Calculated properties

BaCoN (#123) by r²SCAN+rVV10 -> ρ 5.96 g/cm^3, energy relative to competing phases -47 meV atom⁻¹, E_coh per atom 4.57 eV per atom
B₄Nb₅Zr (#83), spin polarization neglected by DFT-PBE -> enthalpy of formation -0.59 eV per atom
Li3BN2 (C2/m) by r²SCANh -> calculated minimum vertical gap between the valence and conduction bands 5.12 eV, ρ 1.80 g/cm^3, energy relative to competing phases 19 meV atom⁻¹; vs lab value: Li3BN2 (α, tetragonal, P42212): density = 1.747 g/cm³ (calculated from X-ray cell)
Br₂I₂LaRb (#166) by DFT-r2SCAN -> magnetization M 0.00 Bohr magnetons per atom
chalcopyrite-type LiN₂P by HSEsol -> calculated minimum vertical gap between the valence and conduction bands 5.95 eV, ρ 3.00 g/cm^3
Bi₂O₅Se₂Ti₂ (#139) by DFT-HSE06 -> enthalpy of formation -1.93 eV per atom
H₆Li₂O₆Pt (#5) by DFT-HSE06 -> calculated minimum vertical gap between the valence and conduction bands 4.13 eV
PdRe₃Se₂Ta₁₃ (#107), spin polarization neglected by r²SCAN+rVV10 -> enthalpy of formation -0.34 eV per atom
Hg₂O₃ScTl₃ (#11) by r²SCAN+rVV10 -> ρ 10.08 g/cm^3, E_coh per atom 3.77 eV per atom
AlCuP₂Se₆ (#146) by r²SCAN+rVV10 -> ρ 4.51 g/cm^3, energy relative to competing phases -18 meV atom⁻¹, E_coh per atom 3.48 eV per atom
CoLiO₂ (#141), spin polarization neglected by r²SCAN+U -> ρ 5.19 g/cm^3; vs lab value: CoLiO2 (R-3m): density = 5010 kg/m³, or 5.01 g/cm³ (298 K)
BiTi (#129) by DFT-PBE -> volume 25.5 A^3/atom
MgO₆Ra₂Te (#186) by DFT-r2SCAN -> ρ 7.86 g/cm^3, energy relative to competing phases 16 meV atom⁻¹, E_coh per atom 4.81 eV per atom
F₄SrTi (#141) by PET-OMat, harmonic (on a structure that the potential relaxed and DFT didn't) -> lowest Γ-point optical phonon frequency from a machine-learned potential (negative if imaginary) -70 cm⁻¹, highest Γ-point phonon frequency without LO-TO splitting (machine-learning potential) 393 cm⁻¹, lowest phonon frequency at cell-doubling wavevectors from a machine-learning potential (negative if imaginary) 45 cm⁻¹, wavenumber of the largest imaginary mode from a machine-learned force field (written as negative, 0 if absent) -70 cm⁻¹, phonon ω_max (MLIP) 393 cm⁻¹
Fe₃PTa₂ (#194) by DFT-r2SCAN -> max. atomic moment 2.22 Bohr magnetons, magnetization 0.00 T, Fermi-level spin polarization magnitude 0.0 %, magnetic energy difference ΔE = E_other − E_FM (lowest-energy other order) -32 meV per magnetic atom
Cl₃PdRb (#221) by r²SCAN+rVV10 -> enthalpy of formation -1.41 eV per atom